Task: estimate the r2SCAN result for neutral H at an interstitial site (H$_{i}$) in Sr$_2$PtPd$_3$ (R$\bar{3}$m, #166) (24-atom supercell).
Answer: largest host-atom relaxation distance 0.090 angstrom

Q: What does PBEsol give for a neutral native As interstitial (As$_{i}$) in Ga$_6$AlAsSb$_6$ (R3m, #160) (42-atom supercell)?
A: The largest host-atom relaxation distance is 1.423 angstrom.

Q: What does r2SCAN give for a neutral native In interstitial (In$_{i}$) in Sr$_9$In$_3$O$_2$ (P$\bar{3}$m1, #164) (28-atom supercell)?
A: The largest host-atom relaxation distance is 0.296 angstrom.

Q: What does r2SCAN give for a neutral native Pt interstitial (Pt$_{i}$) in Ca$_4$Pt$_3$ (R$\bar{3}$m, #166) (28-atom supercell)?
A: The largest host-atom relaxation distance is 0.025 angstrom.